Simulation summary

Formula & Symmetry & Functional & Result \\
\hline
ordered BeBr$_{1.5}$Cl$_{0.5}$ & Cm & rev-vdW-DF2 & hole effective mass (harmonic mean over directions) 2.962 m_e; ΔE$_{mix}$ vs. Ibam BeCl$_{2}$ and Ibam BeBr$_{2}$ 2.811 meV atom⁻¹ \\
HfZr3NbN5 & Imm2 & DFT-r2SCAN & mean atomic volume 11.7 Å³/atom \\